DFT results

CuCo2CrO4 (C2/m), +1.6% biaxial strain in the (001) plane / DFT-PBEsol / maximum distance from Cu to its first-shell neighbors 1.896 Å / lattice strain Δd/d0 of the (001) planes -1.605 %
strontium copper selenide (SrCuSe2) (#63) / DFT-r2SCAN / maximum distance from Cu to its first-shell neighbors 2.439 Å
Cu2Ni3Sn2 intermetallic (#12), at 9 GPa / DFT-r2SCAN / maximum distance from Cu to its first-shell neighbors 2.737 Å / ΔV/V -6.660 %
wurtzite-kesterite copper zinc silicon sulfide, -1.5% uniaxial strain along [100] / DFT-HSE06 / maximum distance from Cu to its first-shell neighbors 2.372 Å
Pd3Cu7 intermetallic (#12), -1.2% uniaxial strain along [001] / DFT-r2SCAN / maximum distance from Cu to its first-shell neighbors 2.674 Å / ⟨ε⊥⟩ 0.388 %
Ir3AgCu4 intermetallic (#8), -0.5% biaxial strain in the (001) plane / DFT-r2SCAN / maximum distance from Cu to its first-shell neighbors 2.762 Å / lattice strain Δd/d0 of the (001) planes 0.565 %
AgCu2Al (Pm), +1.2% uniaxial strain along [010] / DFT-r2SCAN / maximum distance from Cu to its first-shell neighbors 2.813 Å / ⟨ε⊥⟩ -0.531 %
Fr3RbCu4 intermetallic (#47), +1% biaxial strain in the (001) plane / DFT-r2SCAN / maximum distance from Cu to its first-shell neighbors 4.418 Å